First-principles data

Calculations on the Fe(In) defect (site 5 of 8) in monoclinic ordered InP0.125As0.875 [Cm] (1 in 16) with HSE06 yield a calculated max. energy gap near EF of 0.622 eV, a calculated occupied-unoccupied gap of 0.622 eV, a total magnetization of the cell of 5 μ_B and a largest atomic spin magnetic moment of 3.864 μ_B. With r2SCAN, we obtain for Nb2Ru [I4/mmm] a unit-cell parameter a of 3.202 Å and a unit-cell parameter c of 9.681 Å. Calculations on hexagonal Pd6Ge2Sb [P-62m] with MS0 (remark: doubtful: it includes the strain energy of another functional's geometry) yield a formation energy from the elements of -0.56 eV atom⁻¹. With PET-OMat-S (machine-learned potential), we obtain for Cu substituting for Ag in Ti2AgAl3 [C2/m] (1 in 6) a substitution energy of -0.26 eV. Calculations on a (100)-oriented surface of tetragonal Co3Ga [I4/mmm] (3.6 Å film) with r2SCAN yield a net magnetic moment μ of 1.33 Bohr magnetons per atom. With N12-SX, we obtain for hexagonal BaAgBi [P-6m2] a calculated bandgap energy of 0.00 eV. Calculations on orthorhombic zinc metasilicate (ZnSiO3) [Pnc2] with HISS yield a calculated minimum direct band gap of 6.234 eV. Calculations on the neutral V(S) defect (6-fold site) in monoclinic K2TiS3 [C2/c] (24-atom cell) with r2SCAN yield an average outward movement of the atoms coordinating the defect site of 0.410 Å and a displacement d_max of the most displaced host atom of 1.083 Å. With LDA, we obtain for a (001)-oriented surface of orthorhombic yttrium(III) telluride (Y2Te3) [Fddd] (12.9 Å film) an EA of 4.23 eV. With HSE06+D3(BJ), we obtain for the Te(S) defect (site 1 of 4) in 6R-tantalum disulfide [R3m] (1 in 16) (remark: doubtful: the cells may differ in a second way, such as a distortion that only some of them made, so their differences needn't come from the stated change) a density of states within about 0.4 eV of the Fermi energy of 0.355 states/eV per atom. With r2SCAN, we obtain for a (110)-oriented surface of tetragonal Sc4PdGa3 [P4/mmm] (11.7 Å film) a surface energy of 1.29 J m⁻². Calculations on the Pt(Pd) defect in tetragonal YPd2Si2 [I4/mmm] (25% Pt) with rSCAN yield a density of states within about 0.4 eV of the Fermi energy of 0.475 states/eV per atom.